Simulation summary

PBE0@PBE run on Cs2Te3 (Cmc21) finished: calculated band gap = 1.60 eV
PBE run on CdSbS2Cl (Pnma), (001) surface, 12.8 Å film finished: calculated band gap = 0.91 eV